1. Ti₂SSe₃ in P3m1: optB88-vdW volume 22.1 Å3/atom
2. 2H-CuInO₂, (0001) in-plane biaxial strain of +2.4%: PBE cell parameter a 3.440 Å, unit-cell edge length c 11.47 Å, ρ 5.940 g/cm3, mean nearest-neighbour (NN) spacing 1.940 Å, shortest bond length from Cu to its first coordination sphere 1.841 Å, longest Cu bond length in the first coordination shell 1.841 Å
3. FeNbSe₄ in P2/m: rev-vdW-DF2 shortest bond length from Fe to its first coordination sphere 2.428 Å, longest Fe bond length in the first coordination shell 2.462 Å
4. Ga₃AlP₄ in P3m1, +1% uniaxial deformation along [0001]: PBEsol cell parameter a 3.832 Å, unit-cell edge length c 12.77 Å, ρ 3.680 g/cm3, mean nearest-neighbour (NN) spacing 2.357 Å, shortest bond length from P to its first coordination sphere 2.356 Å, longest P bond length in the first coordination shell 2.389 Å